Simulation summary

Task: estimate the dielectric-dependent PBE0 result for the GaN/a-Al2Sn2O7 interface (remark: a learned potential made the glass).
Answer: calculated E_g,ins 4.338 eV

Task: estimate the dielectric-dependent PBE0 result for the GaN/a-NdTaO4 interface (remark: a learned potential made the glass; 4f levels left out).
Answer: calculated E_g,ins 5.914 eV

Q: What does dielectric-dependent PBE0 give for the Si3Ge/a-CaO interface (remark: a learned potential made the glass; this method failed its lab check)?
A: The calculated E_g,ins is 4.768 eV.

Task: estimate the dielectric-dependent PBE0 result for the GaAs/a-Si0.9Zr0.1O2 interface (remark: a learned potential made the glass; this method failed its lab check).
Answer: calculated E_g,ins 9.391 eV

Q: What does dielectric-dependent PBE0 give for the 1L-MoS2/a-Ti0.8Er0.2O1.63N0.18 interface (remark: a learned potential made the glass; this method failed its lab check; 4f levels left out)?
A: The calculated E_g,ins is 4.065 eV.

Task: estimate the dielectric-dependent PBE0 result for amorphous Hf0.6Nb0.4O1.6N0.4 on GaN (remark: a learned potential made the glass).
Answer: calculated E_g,ins 3.888 eV

Q: What does dielectric-dependent PBE0 give for amorphous Al2Zn2O5 on monolayer MoS2 (remark: a learned potential made the glass; this method failed its lab check)?
A: The calculated E_g,ins is 5.299 eV.

Q: What does dielectric-dependent PBE0 give for the InGaAs2/a-Tm0.6Ga0.4O1.5 interface (remark: a learned potential made the glass; this method failed its lab check; 4f levels left out)?
A: The calculated E_g,ins is 5.238 eV.

Q: What does dielectric-dependent PBE0 give for the 4H-SiC/a-Pr0.8Al0.2O1.5 interface (remark: a learned potential made the glass; 4f levels left out)?
A: The calculated E_g,ins is 5.249 eV.

Q: What does dielectric-dependent PBE0 give for amorphous Si0.8Dy0.2O1.9 on 4H-SiC (remark: a learned potential made the glass; 4f levels left out)?
A: The calculated E_g,ins is 8.268 eV.

Task: estimate the dielectric-dependent PBE0 result for the 1L-WS2/a-Si0.6Hf0.4O2 interface (remark: a learned potential made the glass; this method failed its lab check).
Answer: calculated E_g,ins 7.980 eV

Q: What does dielectric-dependent PBE0 give for amorphous Mg0.5Zn0.5O0.73N0.18 on 4H-SiC (remark: a learned potential made the glass)?
A: The calculated E_g,ins is 3.026 eV.

Task: estimate the dielectric-dependent PBE0 result for the 4H-SiC/a-Mg0.6Al0.4O0.87N0.22 interface (remark: a learned potential made the glass).
Answer: calculated E_g,ins 4.898 eV

Q: What does dielectric-dependent PBE0 give for amorphous Ti0.9Sm0.1O1.19N0.51 on monolayer MoS2 (remark: a learned potential made the glass; this method failed its lab check; 4f levels left out)?
A: The calculated E_g,ins is 3.243 eV.

Task: estimate the dielectric-dependent PBE0 result for amorphous In0.7Hf0.3O1.65 on 4H-SiC (remark: a learned potential made the glass).
Answer: calculated E_g,ins 3.603 eV

Q: What does dielectric-dependent PBE0 give for the Ge/a-Sc0.9Si0.1O1.55 interface (remark: a learned potential made the glass; this method failed its lab check)?
A: The calculated E_g,ins is 6.165 eV.